Nb₂Co₅Ir in I4/mmm | HSE06 | density of states within about 0.4 eV of the Fermi level: 0.384 states/eV per atom | energy of mixing from NbIr3 and NbCo3 in the Pm-3m structure: 17.70 meV/atom
Ti₅Ga₁₁ in P4mm | LAK | density of states within about 0.4 eV of the Fermi level: 0.348 states/eV per atom
YPt₂Zn in P4/mmm, neutral platinum-site vacancy, periodic cell with 32 atoms | optB88-vdW | density of states within about 0.4 eV of the Fermi level: 0.294 states/eV per atom
ScHf₃N₄ in Pm-3m, neutral nitrogen-site vacancy (next to 4 Hf and 2 Sc), periodic cell with 32 atoms | r2SCAN+D3(BJ) | density of states within about 0.4 eV of the Fermi level: 0.299 states/eV per atom